Computed values

We ran transition-state theory on rev-vdW-DF2//r²SCAN+rVV10 on the reaction Al(iBu)3 → Al(iBu)2* + iBu* (Al(iBu)3 = triisobutylaluminium) at a full inhibitor layer of aniline (bound by aniline → C6H6N* + ½ H2; 2.6 per nm²), less one molecule per cell, on bare molybdenum(110) (1.54 nm² slab cell, gas phase at 10 Pa) (remark: not checked against measurements; the product can fall back, so it assumes a further step that takes 1 s; with estimated vibrations) and found that its log10 of the net rate per site in s⁻¹ at 150 °C, ignoring competing reactions is 1.5, its log10 of the net rate per site in s⁻¹ at 250 °C, ignoring competing reactions is 0.0 and its log10 of the net rate per site in s⁻¹ at 350 °C, ignoring competing reactions is -2.5.
When the reaction HfCl4 → HfCl3* + Cl* (opening one of the surface's Si-O bonds) on OCH₃-terminated α-cristobalite SiO₂(101) (4.9 OCH₃/nm²) (1.63 nm² slab cell, gas phase at 10 Pa) is calculated with transition-state theory on r²SCAN+rVV10 (remark: this method missed its lab check on sticking probabilities; a higher saddle may lie on the way; the product can fall back, so it assumes a further step that takes 1 s; with estimated vibrations), the log10 of the net rate per site in s⁻¹ at 150 °C, ignoring competing reactions is -20.3, the log10 of the net rate per site in s⁻¹ at 250 °C, ignoring competing reactions is -19.3, the log10 of the net rate per site in s⁻¹ at 350 °C, ignoring competing reactions is -18.6 and the log10 of the net rate per site in s⁻¹ at 450 °C, ignoring competing reactions is -18.1.